Task: estimate the r²SCAN result for C40 vanadium disilicide.
Answer: computed band gap 0.00 eV
In experiments on it, the band gap is 0 eV (a metal, no gap).

Task: estimate the r²SCAN result for C1 Hf2 N3 V2 (C2/m, monoclinic) (+3% (100) biaxial strain).
Answer: computed band gap 0.00 eV

Q: What does AM05 give for V2C (P-3m1) (on the lattice of Nb2C)?
A: The computed band gap is 0.00 eV.
As measured, unstrained VC0.5 (alloy, orthorhombic, Pbcn) has a band gap of 0 eV (a metal, no gap).

Q: What does HSE03 give for Al1 B3 N2 P2 (P-6m2, hexagonal)?
A: The computed band gap is 0.96 eV.

Task: estimate the PBE result for Al1 B5 In2 N8 (P3m1, trigonal) (+2% (0001) biaxial strain, out-of-plane dimension fixed).
Answer: computed band gap 0.00 eV

Task: estimate the vdW-DF result for K3Ta2NbO9 (potassium tantalum niobium oxide) (P4/mmm, tetragonal) (+2% (110) biaxial strain).
Answer: computed band gap 1.51 eV

Q: What does HSE03 give for a 2D sheet of C (carbon) (+4% in-plane uniaxial strain perpendicular to the shortest lattice vector)?
A: The computed band gap is 0.00 eV.

Q: What does PW91 give for Fe3Pt4Ni5 (Pmmm)?
A: The computed band gap is 0.00 eV.